First-principles data

According to hybrid DFT (HSE06), the copper magnesium oxide CuMg26O27 (I4/mmm) has a largest atom-resolved magnetic moment of 0.76 μ_B and a magnetic polarization J of 0.02 T.